DFT results

r2SCAN + harmonic transition-state theory predicts that nitrogen diffusing interstitially in Au [Fm3̄m, No. 225] (exposed to N₂ at 1 bar, extrapolated from infinite dilution, ignoring compound formation) (remark: this method missed its lab check on diffusivities) has a log₁₀ of the permeability Φ (atoms m⁻¹ s⁻¹) at 100 °C of -42.9, a log₁₀ of the permeability Φ (atoms m⁻¹ s⁻¹) at 400 °C of -15.6 and a log₁₀ of the permeability Φ (atoms m⁻¹ s⁻¹) at 800 °C of -2.8.
r2SCAN+rVV10 + harmonic transition-state theory on rescaled r2SCAN geometries and vibrations gives fluorine diffusing interstitially in RuTi [Pm3̄m, No. 221] (exposed to F₂ at 1 bar, extrapolated from infinite dilution, ignoring compound formation) (remark: not checked against measurements) a log₁₀ of the permeability Φ (atoms m⁻¹ s⁻¹) at 100 °C of 0.3, a log₁₀ of the permeability Φ (atoms m⁻¹ s⁻¹) at 400 °C of 8.1 and a log₁₀ of the permeability Φ (atoms m⁻¹ s⁻¹) at 800 °C of 11.8.
r2SCAN+rVV10 + harmonic transition-state theory on rescaled r2SCAN geometries and vibrations gives helium diffusing interstitially in Ni₃Si [Pm3̄m, No. 221] (He partial pressure 1 bar, ideal dilute solution model, compounds not considered) (remark: not checked against measurements) a log₁₀ of the permeability Φ (atoms m⁻¹ s⁻¹) at 100 °C of -60.0, a log₁₀ of the permeability Φ (atoms m⁻¹ s⁻¹) at 400 °C of -25.7 and a log₁₀ of the permeability Φ (atoms m⁻¹ s⁻¹) at 800 °C of -9.7.
PBEsol + harmonic transition-state theory on rescaled r2SCAN geometries and vibrations predicts that argon diffusing interstitially in W [Im3̄m, No. 229] (Ar partial pressure 1 bar, ideal dilute solution model, compounds not considered) (remark: not checked against measurements; the small cell strains the interstitial, raising its energy; the small cell strains the saddle, raising its energy) has a log₁₀ of the permeability Φ (atoms m⁻¹ s⁻¹) at 100 °C of -184.6, a log₁₀ of the permeability Φ (atoms m⁻¹ s⁻¹) at 400 °C of -95.7 and a log₁₀ of the permeability Φ (atoms m⁻¹ s⁻¹) at 800 °C of -54.4.
PBEsol + harmonic transition-state theory on rescaled r2SCAN geometries and vibrations predicts that oxygen diffusing interstitially in TaSi₂ [P6₂22, No. 180] (fast-diffusion direction, which lies in the (001) plane, H₂O/H₂ atmosphere at 1 bar per gas, dilute-limit model excluding compound formation) (remark: not checked against measurements; reaching this path from the most stable site may cost more) has a log₁₀ of the permeability Φ (atoms m⁻¹ s⁻¹) at 100 °C of -18.5, a log₁₀ of the permeability Φ (atoms m⁻¹ s⁻¹) at 400 °C of -1.2 and a log₁₀ of the permeability Φ (atoms m⁻¹ s⁻¹) at 800 °C of 6.9.
PBEsol + harmonic transition-state theory on rescaled r2SCAN geometries and vibrations predicts that F migration by the interstitial mechanism in HfC [Fm-3m] (at rest F takes a site of C and pushes that atom out, under 1 bar each of HF and H2, as if the solution stayed dilute and no compound formed) (remark: not checked against measurements; reaching this path from the most stable site may cost more) has a log₁₀ of the permeability Φ (atoms m⁻¹ s⁻¹) at 100 °C of -62.8, a log₁₀ of the permeability Φ (atoms m⁻¹ s⁻¹) at 400 °C of -26.9 and a log₁₀ of the permeability Φ (atoms m⁻¹ s⁻¹) at 800 °C of -10.1.
r2SCAN + harmonic transition-state theory gives boron diffusing interstitially in Ta₂AlC [P6₃/mmc, No. 194] (ground state B_C with the C atom pushed out, fast direction lying in (001), p(B₂H₆) = p(H₂) = 1 bar, infinite dilution, compound formation suppressed) (remark: not checked against measurements; the lowest interstitial has a host atom off its site, which may take a high barrier to reach; in the undisturbed crystal it would dissolve less, bind to vacancies more strongly and perhaps move faster; reaching this path from the most stable site may cost more; beyond the dilute limit, so only a formal value) a log₁₀ of the permeability Φ (atoms m⁻¹ s⁻¹) at 400 °C of 10.5 and a log₁₀ of the permeability Φ (atoms m⁻¹ s⁻¹) at 800 °C of 16.9.
RPBE + harmonic transition-state theory on rescaled r2SCAN geometries and vibrations predicts that fluorine diffusing interstitially in WN [Pm3̄m, No. 221] (F on the N sublattice in equilibrium, displaced N ejected, ambient 1 bar HF plus 1 bar H₂, dilute-limit, compound formation neglected) (remark: not checked against measurements; the lowest interstitial has a host atom off its site, which may take a high barrier to reach; in the undisturbed crystal it would dissolve less, bind to vacancies much more strongly and perhaps move faster; a lower path may have been missed; reaching this path from the most stable site may cost more) has a log₁₀ of the permeability Φ (atoms m⁻¹ s⁻¹) at 400 °C of -31.2 and a log₁₀ of the permeability Φ (atoms m⁻¹ s⁻¹) at 800 °C of -12.8.
r2SCAN + harmonic transition-state theory predicts that phosphorus diffusing interstitially in Ru₂Al₃ [I4/mmm, No. 139] ((001) in-plane, fastest direction overall, P2 gas at 1 bar, extrapolated from infinite dilution assuming no compound forms) (remark: not checked against measurements) has a log₁₀ of the permeability Φ (atoms m⁻¹ s⁻¹) at 100 °C of -22.5, a log₁₀ of the permeability Φ (atoms m⁻¹ s⁻¹) at 400 °C of -4.8 and a log₁₀ of the permeability Φ (atoms m⁻¹ s⁻¹) at 800 °C of 3.4.
r2SCAN + harmonic transition-state theory gives phosphorus diffusing interstitially in RhAl [Pm3̄m, No. 221] (exposed to PH₃ and H₂ at 1 bar each, extrapolated from infinite dilution, ignoring compound formation) (remark: not checked against measurements; the small cell strains the interstitial, raising its energy; the small cell strains the saddle, raising its energy) a log₁₀ of the permeability Φ (atoms m⁻¹ s⁻¹) at 100 °C of -63.3, a log₁₀ of the permeability Φ (atoms m⁻¹ s⁻¹) at 400 °C of -24.7 and a log₁₀ of the permeability Φ (atoms m⁻¹ s⁻¹) at 800 °C of -6.7.
RPBE + harmonic transition-state theory on rescaled r2SCAN geometries and vibrations predicts that bromine diffusing interstitially in Cu [Fm3̄m, No. 225] (via kick-out of Cu by Br, p(Br₂) = 1 bar, assuming the dilute limit and no compound formation) (remark: not checked against measurements; the small cell strains the interstitial, raising its energy; the small cell strains the saddle, raising its energy; one saddle of the network is mostly a move of host atoms, with an assumed prefactor; one hop wasn't confirmed by a DFT saddle, so a barrier may be higher) has a log₁₀ of the permeability Φ (atoms m⁻¹ s⁻¹) at 100 °C of -54.3, a log₁₀ of the permeability Φ (atoms m⁻¹ s⁻¹) at 400 °C of -22.0 and a log₁₀ of the permeability Φ (atoms m⁻¹ s⁻¹) at 800 °C of -7.0.
RPBE + harmonic transition-state theory on rescaled r2SCAN geometries and vibrations predicts that fluorine diffusing interstitially in NbN [P6̄m2, No. 187] (along the fastest direction [001], p(F₂) = 1 bar, assuming a dilute solution and no compound formation) (remark: not checked against measurements) has a log₁₀ of the permeability Φ (atoms m⁻¹ s⁻¹) at 100 °C of -35.2, a log₁₀ of the permeability Φ (atoms m⁻¹ s⁻¹) at 400 °C of -11.6 and a log₁₀ of the permeability Φ (atoms m⁻¹ s⁻¹) at 800 °C of -0.6.